Simulation summary

Compound	Space group	Case	Theory	Remark	Result
Cr2MnP3	P-3m1	-	DFT-LDA	-	net magnetic moment μ 0.0 μB/atom
Al3InN4	I4/mmm	+1.2% uniaxial strain along [001]	r2SCAN meta-GGA	-	effective mass of electrons 0.35 m_e
Sr2TiSnO6	Fm-3m	-1% biaxial strain in the (001) plane	rigid-ion Morse (force field)	-	strain energy 2.331 meV per atom; half-trace of the in-plane stress tensor (compression negative) -2.993 GPa
MgZnBi$_4$O$_{12}$	Pm, monoclinic	(001)-plane biaxial strain: -1.6%	DFT (PBEsol)	doubtful: the gap is so narrow that the bands may be crossed or inverted	calculated minimum direct band gap 0.096 eV
Hf$_3$Nb$_3$Al$_2$C$_4$	P-3m1, trigonal	ε = +1.5% along [0001], all other strain components zero	DFT (PBE)	-	calculated bandgap 0.0 eV
ThPd$_2$H$_2$	P6/mmm, hexagonal	-	r2SCAN meta-GGA	without LO-TO splitting	ω$_{max}$(Γ) 1286 cm-1
ZrTaSe$_2$Te$_2$	P2/m, monoclinic	-	DFT (PBEsol)	-	average Ta-site bond length (6 nearest neighbors) 2.665 Å
tetragonal SnTiO3	P4mm	-	DFT (PBE)	-	hole eff. mass (directional harmonic avg.) 0.480 m_e
TiMoPt$_4$	F-43m, cubic	-	LAK	-	net magnetic moment μ 0.4 μB/atom
YGaGe	P-62m, hexagonal	-	PET-OMAD-S (machine-learned potential)	-	modulus of rigidity (Hill average) 22.40 GPa; VRH Young's modulus 60.74 GPa; elastic modulus C$_{11}$ 94.31 GPa; elastic modulus C$_{12}$ 72.18 GPa; elastic modulus C$_{13}$ 47.88 GPa; elastic modulus C$_{33}$ 108.3 GPa
AlPS$_2$Te$_2$	C2, monoclinic	-	GW (G0W0@PBE)	-	calculated minimum direct band gap 1.410 eV
Bi3Te2Se	P-3m1	-	LDA (VWN)	-	calculated bandgap 0.0 eV
tetragonal NbRu	-	-	MACE-MPA-0 (machine-learned potential)	-	K$_0$ 203 GPa
Sn$_4$PbSi$_3$	Pmm2, orthorhombic	-	PET-OMat-S (machine-learned potential)	-	wavenumber of the lowest-lying optical phonon at the Brillouin zone centre (negative if imaginary) 29.83 cm-1
Cu3Au-type PdCu$_3$	-	-	DFT (PBEsol)	-	DOS within ~0.2 eV of E$_F$ 0.381 states/eV per atom
SrHgPBr	Pmm2, orthorhombic	ε = +2% along [010], all other strain components zero	revPBE+D3(BJ)	-	calculated bandgap 0.4 eV